DFT results

NbPt (P2/m, #10) was studied in DFT (PBEsol), where its density of states within about 0.2 eV of the Fermi level equals 0.561 states/eV per atom.

Within DFT-LDA, ScPbSe₃ (Cmc2₁, #36) is found to have a density of states within about 0.2 eV of the Fermi level of 0.402 states/eV per atom.

Within rMS-RPBEl, HfFePd₆ (P4/mmm, #123) (-2.4% biaxial strain in the (001) plane) is found to have a density of states within about 0.2 eV of the Fermi level of 0.440 states/eV per atom, a spin polarisation near the Fermi level of -11.93 % and a largest spin moment on one atom of 3.465 μB.

Hf₄Ga₂GeC (P3̄m1, #164) was studied in DFT (PBEsol), where its density of states within about 0.2 eV of the Fermi level equals 0.605 states/eV per atom.

Within hybrid DFT (HSE06), Hf₃AuN (Pm3̄m, #221) (-1% biaxial strain in the (110) plane) is found to have a density of states within about 0.2 eV of the Fermi level of 0.354 states/eV per atom.

Zn₂GaMg (Pmma, #51) (-2% uniaxial strain along [001]) was studied in hybrid DFT (HSE06), where its density of states within about 0.2 eV of the Fermi level equals 0.271 states/eV per atom, its energy relative to the unstrained cell equals 2.000 meV/atom and its uniaxial stress, positive in tension equals -1.389 GPa.

IrPt (I4₁/amd, #141) was studied in DFT (PBEsol), where its density of states within about 0.2 eV of the Fermi level equals 1.129 states/eV per atom and its mean Fermi velocity equals 4.549 10⁵ m/s.

CaCuO₂ (Cmmm, #65) (-3% biaxial strain in the (010) plane) was studied in DFT (r2SCAN), where its density of states within about 0.2 eV of the Fermi level equals 0.271 states/eV per atom, its energy relative to the unstrained cell equals 20.12 meV/atom and its mean in-plane stress, positive in tension equals -9.688 GPa.